Calculations on ReTiP (space group #189) with r2SCAN yield a density of 10.63 g/cm³, an energy above competing phases of 25 meV/atom, a cohesive energy of 6.09 eV/atom and a states at Fermi level of 0.69 per eV per atom. With PBE, we obtain for AlB2-type plutonium diboride (10-11) a work function of 2.75 eV.